Compound, Case, Functional, Remark, Harmonic wavenumber [cm-1]
α-cristobalite SiO2(101) slab bearing 4.9 single silanols (≡Si-OH) per square nanometer of surface, "band of the O-H stretch of hydrogen-bonded OH bonded to Si (one mode per cell) at the reacting site after the step O-MoOCl3* + NH3 → O-MoOCl2(NH2)* + HCl (earlier: MoOCl4 binds at O-H and loses Cl as HCl), in-plane cell area of 1.6 nm²", rev-vdW-DF2, such values missed their lab check in r2SCAN+rVV10; the product may have lower forms, 3319
hydroxylated m-HfO2(001) (7.6 μ-OH per nm²), "band of the O-H stretch of OH bonded to two Hf (the lower in wavenumber of 2 such; one mode per cell) at the reacting site after the step O-H* + O-MoO2Cl* → (O)2MoO2* + HCl (earlier: MoO2Cl2 binds at O-H and loses Cl as HCl), in-plane cell area of 1.1 nm²", PBEsol, such values missed their lab check in r2SCAN+rVV10; the product may have lower forms, 3697